Simulation summary

We ran PBEsol on Cu3AuIn8 [#89] and found that its formation energy is -0.07 eV/atom. When CsCNSe [#62] is calculated with PBEsol, the formation energy is -0.34 eV/atom. We ran rVV10 on AsNF2 [#36] and found that its formation energy is -0.94 eV/atom. When Fe3Pt5CoNi [#6] is calculated with BEEF-vdW, the formation energy is -0.19 eV/atom. When Sc3Mo4 [#139] is calculated with MACE-MPA-0 (machine-learned potential), the formation energy is 0.00 eV/atom. We ran r2SCAN on MgMnIn4Se7S [#8] (remark: doubtful: it includes the strain energy of another functional's geometry) and found that its formation energy is -0.83 eV/atom. We ran r2SCAN+rVV10 on IrNiSn4 [#123] and found that its formation energy is -0.25 eV/atom. We ran PBEsol on Ba2AuO2Br [#166] and found that its formation energy is -2.06 eV/atom. When L12 TaRh3 is calculated with HSE06 (remark: doubtful: it includes the strain energy of another functional's geometry), the formation energy is -0.81 eV/atom. When NbWS3Se [#6] is calculated with TM (remark: doubtful: it includes the strain energy of another functional's geometry), the formation energy is -0.97 eV/atom. We ran HSE06 on ordered Hf0.75Zr0.25CoNiZn [#215] (remark: doubtful: it includes the strain energy of another functional's geometry) and found that its formation energy is -0.19 eV/atom. When ordered Ga0.8Al0.2As [#8] is calculated with PBEsol+D3(BJ) (remark: doubtful: it includes the strain energy of another functional's geometry), the formation energy is -0.28 eV/atom. We ran PET-MAD-S 1.6 (machine-learned potential) on Ca4Ag16Bi3Sb [P-43m] and found that its formation energy is -0.22 eV/atom. When Zr4Ag4Si5Ge3 [I-42m] is calculated with r2SCAN, the formation energy is -0.35 eV/atom. When ScHfRuCo [#216] is calculated with PBEsol, the formation energy is -0.55 eV/atom. We ran r2SCAN on ordered Pb4CdSe0.5S2.5Te2 [#8] and found that its formation energy is -0.58 eV/atom. When SrCa2Au3 [#123] is calculated with MS-B86bl (remark: doubtful: it includes the strain energy of another functional's geometry), the formation energy is -0.71 eV/atom. We ran MACE-MPA-0 (machine-learned potential) on FeCo2SiGe [#51] and found that its formation energy is -0.27 eV/atom. We ran LDA on Ba3Sr2CaPd3Ag3 [#5] (remark: doubtful: it includes the strain energy of another functional's geometry) and found that its formation energy is -0.38 eV/atom. We ran BEEF-vdW on NbRhP [#62] and found that its formation energy is -0.89 eV/atom. When YZr2Ga [#63] is calculated with PET-OMAD-S (machine-learned potential), the formation energy is -0.36 eV/atom. We ran HSE06 on CaY2Ru [#123] (remark: doubtful: it includes the strain energy of another functional's geometry) and found that its formation energy is -0.30 eV/atom. We ran r2SCAN on KNi2TeSe [#63] and found that its formation energy is -0.52 eV/atom. When PtPd3Te8 [P-3m1] is calculated with TM (remark: doubtful: it includes the strain energy of another functional's geometry), the formation energy is -0.34 eV/atom.